Computed values

formula, symmetry, case, functional, result, experiment
Al2CaHfO6, "R32, rhombohedral", -, PBE0@PBE, calculated bandgap 6.35 eV, -
GaN4Y3, "P-43m, cubic", -, PBE, lowest optical-branch frequency at the BZ center (negative for an imaginary mode) 144.4 cm-1, -
Co6MgP4, "P-6m2, hexagonal", uniaxial [0001] strain of +1%, PBEsol, calculated bandgap 0.00 eV, -
BeTe2, "Pa-3, cubic", -, PBE, ρ_calc 6.294 g/cm3; nearest-neighbor distance averaged over all atoms 2.711 angstrom; lattice constant a 6.533 angstrom; mean distance between the beryllium site and the 6 closest atoms 2.711 angstrom, -
hcp Li, -, -, PBE+D3(BJ), B_0 16 GPa, "Li (phase not stated): bulk modulus = 12 GPa (single crystal, 195 K, single-crystal elastic constants)"
Cd2HgSeTe2, "P3m1, trigonal", -, HSE06, calculated bandgap 0.25 eV, -
GaIn2O6Sc, "R3, rhombohedral", "+2.4% biaxial strain in (0001), no Poisson relaxation", PBE, E_strained − E_unstrained 16.16 meV per atom; mean in-plane stress σ_∥ (positive = tensile) 9.064 GPa, -
ReS4Sn, "P3m1, trigonal", 0.5 GPa, rev-vdW-DF2, N(E) within ~0.2 eV of E_F 0.434 states/eV per atom; spin polarisation near the Fermi level 71.70 %; max. atomic spin moment m_s 0.769 μB, -
MgO3Ti, "P4mm, tetragonal", -, PBE, ρ_calc 3.103 g/cm3; nearest-neighbor distance averaged over all atoms 1.883 angstrom; lattice constant a 3.720 angstrom; c lattice constant 4.648 angstrom; mean distance between the magnesium site and the 4 closest atoms 2.055 angstrom, "MgO3Ti (rhombohedral, R-3): density = 3.84 g/cm³"
Hf2SiGeO8, P2/m, -, SevenNet-0 (machine-learned potential), lowest optical-branch frequency at the BZ center (negative for an imaginary mode) 92.64 cm-1, -
CGe3, "P3m1, trigonal", -, revTPSS, calculated bandgap 0.00 eV, -
ZrMoN2, Pmm2, -, SevenNet-0 (machine-learned potential), formation energy from the elements -0.91 eV atom⁻¹, -
Pt2SnTaTe8, "P2/m, monoclinic", biaxially strained by +0.75% in the (001) plane, vdW-DF-cx, N(E) within ~0.4 eV of E_F 0.561 states/eV per atom, -
GeSi3Sn4, "Pm, monoclinic", uniaxial [010] strain of -1%, PBE, lattice constant a 7.488 angstrom; cell parameter along the b axis 4.246 angstrom; c lattice constant 7.540 angstrom; ρ_calc 4.647 g/cm3; nearest-neighbor distance averaged over all atoms 2.565 angstrom; minimum distance from Si to its nearest neighbors 2.442 angstrom, -
Ga2InN3, "P63mc, hexagonal", -, HSE06, calculated bandgap 1.56 eV, -
Ga2SSe, "P-6m2, hexagonal", -, rev-vdW-DF2, formation energy from the elements -0.67 eV atom⁻¹, -